crystal & symmetry & system & theory & Li-F bond length (most elongated bond of this type) under a tensile strain of 12.5% [Å] & Li-F bond length (most elongated bond of this type) under a tensile strain of 15% [Å] \\
\hline
LiF & Fm-3m & tensile loading in the [111] direction, uniaxial stress state & DFT (r2SCAN) & 2.069 & 2.087 \\